DFT results

[PBEsol+D3(BJ)] Ga2AsBi in R3m: density of electronic states g(E) within roughly 0.2 eV on either side of the Fermi level = 0.114 states/eV per atom
[HSE12s+SOC] Al2Ga5P3Sb4 in R3m: calculated energy gap = 0.00 eV
[r2SCAN meta-GGA] CdRbP in P4/nmm: V/N = 27.7 Å3/atom
[DFT (PBEsol)] ordered Mg0.2Zn0.8S0.2Se0.8 in I-4m2: enthalpy of formation = -0.80 eV/atom
[EAM (force field)] AlAu in P213: V/N = 17.5 Å3/atom
[DFT (PBEsol)] Li3FrS2 in P-3m1: Debye characteristic temperature from elastic data = 130.0 K
[DFT (PBEsol)] Sn2Ge7Si3 in P3m1: enthalpy of formation = 0.08 eV/atom
[DFT (PBEsol)] Sr3YAl8 in P3m1: V/N = 22.1 Å3/atom
[r2SCAN meta-GGA] Ag2SiS3 in Cmc21: lattice constant a = 11.55 Å, cell parameter along the b axis = 7.051 Å, unit cell dimension c = 6.282 Å, density = 4.415 g/cm^3, mean nearest-neighbor separation = 2.242 Å [expt.: Ag2SiS3 (monoclinic, P21/c): density = 4.3988 g/cm³ (calculated from X-ray cell)]
[SG4] NbWTa in Amm2: density of electronic states g(E) within roughly 0.2 eV on either side of the Fermi level = 0.968 states/eV per atom
[r2SCAN meta-GGA] ordered Ta1.5Nb0.5Ru3 in Amm2: density of electronic states g(E) within roughly 0.4 eV on either side of the Fermi level = 0.609 states/eV per atom, highest Gamma-point phonon wavenumber of the calculated cell = 254.4 cm-1, mixing energy relative to Ta2Ru3 and Nb2Ru3 in the I4/mmm structure = 0.004 meV/atom
[AM05] Y2Te3 in R-3c (remark: doubtful: it includes the strain energy of another functional's geometry): enthalpy of formation = -1.34 eV/atom
[optB86b-vdW] ordered GaP0.5Sb0.5 in C2/m: density of electronic states g(E) within roughly 0.2 eV on either side of the Fermi level = 0.433 states/eV per atom, average Fermi velocity = 9.109 10⁵ m/s
[r2SCAN meta-GGA] HgCa2P2 in I4/mmm: lowest zone-centre optic mode frequency (negative when imaginary) = 59.74 cm-1
[HSE06 hybrid DFT] Ag4Ru in R-3m: density of electronic states g(E) within roughly 0.2 eV on either side of the Fermi level = 0.345 states/eV per atom, spin polarization P close to the Fermi level = -16.23 %, maximum atom-resolved spin moment = 1.504 Bohr magnetons
[r2SCAN0] AgNaSe in P63/mmc: calculated minimum direct energy gap = 1.617 eV
[DD-r2SCANH] SnSrO3 in Cmcm: calculated energy gap = 5.35 eV [expt.: SnSrO3 (Pnma): band gap = 3.93 eV]
[DFT (PBEsol)] SrH4O2Cl2 in C2/m: highest Gamma-point phonon wavenumber of the calculated cell = 3416 cm-1
[r2SCAN meta-GGA] Ta5Ti3C4 in Cm: mean interatomic distance between titanium and its 3 nearest neighbouring atoms = 2.164 Å, mean interatomic distance between tantalum and its 3 nearest neighbouring atoms = 2.170 Å
[r2SCAN meta-GGA] Ag2AlBO4 in I-4: enthalpy of formation = -1.86 eV/atom
[r2SCAN meta-GGA] Sc2SiO5 in I41/amd (remark: without LO-TO splitting): highest Γ-point phonon frequency = 966 cm-1
[r2SCAN meta-GGA] Zr3Au in P4/mmm (remark: without LO-TO splitting): highest Γ-point phonon frequency = 196 cm-1
[mBEEF] LuNaAs2O7 in C2: V/N = 14.1 Å3/atom
[HISS+SOC] PbMgSSe in P-4m2, on the lattice of CdMgSSe: calculated energy gap = 0.42 eV
[HSE06 hybrid DFT] Sr2CdMoO6 in I4/m: calculated minimum direct energy gap = 3.818 eV
[PBEsol+D3(BJ)] Pb2Be4S3Se3 in P3m1 (remark: doubtful: it includes the strain energy of another functional's geometry): enthalpy of formation = -0.60 eV/atom
[PET-OMat-S (machine-learned potential)] HgPd3O6 in Cmmm (remark: without LO-TO splitting): highest Γ-point phonon frequency = 623 cm-1
[r2SCAN+rVV10] ordered In0.75Ga0.25As0.25P0.75 in R3m: calculated energy gap = 0.50 eV
[DFT (PBEsol)] Ga5N2PAs2 in R3m, lattice fixed to that of Al5N2PAs2: density of electronic states g(E) within roughly 0.2 eV on either side of the Fermi level = 0.085 states/eV per atom
[PBEsol+D3(BJ)] ordered Mg0.25Cd0.25Zn0.5S in P-42m, -1% (001) biaxial strain: V/N = 20.6 Å3/atom
[HSE06 hybrid DFT] InCu in P63/mmc, uniaxially strained by +3% along [1-100] (remark: doubtful: the k-mesh, or the interpolation on it, may be too coarse): V/N = 19.0 Å3/atom
[HSE06 hybrid DFT] Nb4C3N in Cmmm, lattice fixed to that of Hf4C3N: density of electronic states g(E) within roughly 0.2 eV on either side of the Fermi level = 0.242 states/eV per atom